Calculations on Rb3AsTeS3 (Pnma) with hybrid DFT (HSE06) yield a calculated least direct gap of 2.72 eV, a density of 3.15 g/cm³ and an energy above competing phases of 16 meV/atom.
Calculations on GaF3 (R-3c) with hybrid DFT (HSE06) yield a calculated least direct gap of 7.77 eV and a calculated band gap with spin-orbit coupling of 7.75 eV. As measured, GaF3 (R-3c) has a band gap of 9.8 eV and a band gap of 9.6 eV (rhombohedral).
With r2SCAN+DMFT at 600 K with a fixed double counting, we obtain for Cr9Te (P4/nmm) (double counting: fixed, bands: r2scan, kelvin: 600) a magnetic ions' share of the states at the poorer edge of the gap by DMFT, taken as 0 if there is no gap or a wide band sets it of 0.00 % and a mean lasting moment of the Cr atoms by DMFT of 0.43 μB.
With DFT (r2SCAN), we obtain for Be2AlF7 (R-3) a bulk modulus of 29 GPa.
Calculations on Y3InN4 (P63/mmc) with DFT (r2SCAN) yield a formation energy of -1.28 eV/atom.
Calculations on Cu3VS3 (Cmm2) with r2SCAN+rVV10 yield a volume of 17.7 Å³/atom.
With DFT (r2SCAN), we obtain for Ni2AlB3 (P63/mmc) a volume of 9.0 Å³/atom.
With DFT (r2SCAN), we obtain for Mn2ZrO6 (P42/mnm) a net magnetic moment of 0.00 μB/atom.
With DFT-PBEsol, we obtain for the (0001) surface of La2Ru3Ge (R-3m) a surface energy of 1.47 J/m2.
Calculations on NiW2O6 (Pnnm) with r2SCAN+U yield a net magnetic moment of 0.00 μB/atom.
Calculations on LaMg2MnGaP4 (P3m1) with r2SCAN+rVV10 yield a volume of 20.9 Å³/atom.
Calculations on Ag5BiSeS3 (P21) with r2SCAN+rVV10 yield a formation energy of -0.18 eV/atom.